formula, space group, system, method, remark, net spin moment of the cell [μB], largest spin moment on one atom [μB]
willemite-II silicon nitride, -, "Vac_Si⁰, 28-atom cell", PBE+D2, -, 4, 0.427
ordered PbSe0.2Te0.8, No. 139, "Vac_Te⁰ (site 1 of 2), 30-atom cell", AM05, doubtful, 0.191, 0.051
Li2PdH4, I4/mmm, "neutral H vacancy, 28-atom cell", rev-vdW-DF2, -, 0.900, 0.287
Ga2AlP2Sb, No. 44, "Fe_Ga (next to 2 P and 2 Sb), under -2.25% of biaxial strain in the (001) plane ({001} on the underlying tetragonal axes), 1 in 10", r2SCAN meta-GGA, -, 3, 2.535